Task: estimate the ωB97M-V//ωB97X-D3(BJ) result for I-atom loss on electron ionization of gaseous CFI (products: CF⁺ + I + 2 e⁻).
Answer: thermochemical threshold energy at 0 K 10.95 eV

Task: estimate the CCSD(T)//ωB97X-D3(BJ) result for the gas-phase dissociative ionization e⁻ + Ge2 → Ge⁺ + Ge + 2 e⁻ (parent molecule: digermanium) (remark: not checked against measurements; an atom's spin-orbit lowering may be too small).
Answer: thermochemical threshold energy at 0 K 10.49 eV

Task: estimate the PBE0-D3(BJ)//ωB97X-D3(BJ) result for the gas-phase ion-pair formation e⁻ + SnH3(OMe) → SnH2(OMe)⁺ + H⁻ + e⁻ (remark: not checked against measurements).
Answer: thermochemical threshold energy at 0 K 9.75 eV

Task: estimate the r²SCAN-D4//ωB97X-D3(BJ) result for the gas-phase dissociative ionization e⁻ + ZnH(tBu) → ZnH + tBu⁺ + 2 e⁻ (remark: not checked against measurements).
Answer: thermochemical threshold energy at 0 K 9.03 eV